Computed values

| Crystal | Space group | Case | Method | Remark | Result |
|---|---|---|---|---|---|
| monoclinic vanadium selenide V₂Se₃(010) surface | P2₁/m | 11.4 Å thick | DFT (PBEsol) | - | E_surf 0.92 J/m2 |
| trigonal strontium calcium copper phosphide SrCaCu₂P₂(112̄0) surface | P3̄m1 | 8.0 Å thick | r2SCAN+rVV10 | - | E_surf 1.25 J/m2 |
| HfNb2VC4 | I4/mmm | (100) surface, 11.1 Å film | hybrid DFT (HSE06) | - | density of states within about 0.2 eV of the Fermi energy 0.319 states/eV per atom |
| cubic scandium gallium nitride Sc₆Ga₂N | Fm3̄m | substitutional Hg on the Ga site, 1 of 8 replaced | DFT (r2SCAN) | - | a 8.789 Å; average distance from the impurity site to the 12 nearest atoms 3.129 Å; relative change in volume per atom 0.483 % |
| tetragonal Sc₄ZrAg₅ intermetallic | P4/mmm | (101) slab, 9.9 Å thick | hybrid DFT (HSE06) | - | theoretical Eg 0.00 eV |
| CsCl-type iron monoaluminide | - | substitutional Ta on the Fe site, 1 of 16 replaced | DFT (r2SCAN) | doubtful | substitutional energy -1.87 eV |
| ZrTiSe6 | P-1 | - | PBEsol+DMFT | - | largest lasting magnetic moment of any d shell in the paramagnetic regime 0.009 Bohr magnetons; instantaneous d-shell moment (maximum over sites) 1.506 Bohr magnetons |
| monoclinic Ti₃Cu₂Al₄ intermetallic | C2/m | (010) slab, 6.4 Å thick | hybrid DFT (HSE06) | doubtful: it includes the strain energy of another functional's geometry | E_surf 1.86 J/m2 |
| trigonal Sn₃Br₂I₄ | P3̄m1 | neutral I monovacancy (site 2 of 2), 36 atoms per supercell | r2SCAN+rVV10 | - | total spin magnetic moment of the cell 1 Bohr magnetons; maximum local spin moment 0.123 Bohr magnetons |
| rhombohedral In₃Ga₂As₂Sb₃ | R3m | substitutional N on the As site (next to 4 In), 1 of 8 replaced | DFT (PBEsol) | - | theoretical energy separation between the highest filled and lowest empty states 0.000 eV |
| orthorhombic ordered Hg₀.₂₅Zn₀.₇₅O | Pmn2₁ | substitutional N on the O site (site 2 of 3), 1 of 16 replaced | r2SCAN+D3(BJ) | - | total spin magnetic moment of the cell 1 Bohr magnetons; maximum local spin moment 0.468 Bohr magnetons |
| monoclinic magnesium zirconium niobium oxide MgZrNb₂O₈ | P2 | neutral O monovacancy (site 3 of 4), 48 atoms per supercell | vdW-DF-C09 | - | theoretical width of the largest electronic gap close to EF 2.957 eV; theoretical energy separation between the highest filled and lowest empty states 0.085 eV |
| Zr₈NO₂ | - | (10-10) film, roughly 12 angstroms thick, using the ordered phase's crystallographic axes, outermost oxygen atoms replaced by selenium | DFT (r2SCAN) | - | vacuum work function 3.34 eV |
| tetragonal barium indium oxide BaIn₂O₄ | I4₁/amd | substitutional N on the O site, 1 of 16 replaced | WC | doubtful: it includes the strain energy of another functional's geometry | substitutional energy 4.39 eV |
| monoclinic V₈Mo₃ intermetallic | C2/m | - | hybrid DFT (HSE06) | - | theoretical Eg 0.00 eV |
| tetragonal iron manganese silicide Fe₈MnSi₁₅ | I4mm | - | PBEsol+DMFT | - | largest lasting magnetic moment of any d shell in the paramagnetic regime 3.180 Bohr magnetons; instantaneous d-shell moment (maximum over sites) 3.405 Bohr magnetons |
| monoclinic PdAu₃Cu₃Sn₅ intermetallic | Cm | neutral Cu monovacancy (next to 1 Au, 1 Cu, 1 Pd and 5 Sn), 36 atoms per supercell | DFT (r2SCAN) | - | density of states within about 0.4 eV of the Fermi energy 0.377 states/eV per atom |
| cubic TiTaNbRh intermetallic | F4̄3m | (110) slab, 6.7 Å thick | DFT (r2SCAN) | - | vacuum work function 4.43 eV |
| orthorhombic Mg₂LaPd intermetallic | Cmcm | (010) slab, 10.4 Å thick | MVS | - | vacuum work function 2.74 eV |
| La2Hf2O5Se2 | I4/mmm | (101) surface, 8.0 Å film | hybrid DFT (HSE06) | - | CBM depth below vacuum 1.68 eV |
| orthorhombic LiO₃ (lithium ozonide) | Imm2 | (010) slab, 7.5 Å thick | hybrid DFT (HSE06) | doubtful: it includes the strain energy of another functional's geometry | E_surf 0.42 J/m2 |
| orthorhombic Zn₃Se₂Te | Imm2 | substitutional As on the Se site, 1 of 10 replaced | hybrid DFT (HSE06) | doubtful: it includes the strain energy of another functional's geometry | substitutional energy 2.39 eV |
| HfPt2Au | - | (110) film, about 12 Å thick | DFT (r2SCAN) | - | vacuum work function 4.81 eV |
| Ti2Mo5 | R-3m | (0001) surface, 6.4 Å film | DFT (PBEsol) | - | E_surf 3.63 J/m2 |